{"formula": "SiO2 on the polar faces of 4H-SiC", "case": "C dangling bond (backed by three Si) with added F (charge 0; 0.2 Å into the 4H-SiC from the interface at the C face (000-1) of 4H-SiC; nearest its centre are C at 0.7 Å, F at 0.7 Å and Si at 2.1 Å) in a stack", "xc": "PBEsol on HSE06 geometries", "remark": "atoms' shifts narrowly missed their lab check; one small model of the interface", "defect-induced C 1s core-level binding-energy shift without final-state effects, for an individual atom 0.7 Å from the defect centre [eV]": 1.91, "defect-induced Si 2p core-level binding-energy shift without final-state effects, for an individual atom 2.1 Å from the defect centre [eV]": 0.00, "average initial-state Si 2p BE shift due to the defect for 2 atoms 2.2 Å from its center [eV]": 0.04, "defect-induced O 1s core-level binding-energy shift without final-state effects, for an individual atom 2.8 Å from the defect centre [eV]": -0.26, "average initial-state C 1s BE shift due to the defect for 2 atoms 3.0 Å from its center [eV]": 0.08, "defect-induced O 1s core-level binding-energy shift without final-state effects, for an individual atom 3.0 Å from the defect centre [eV]": -0.25}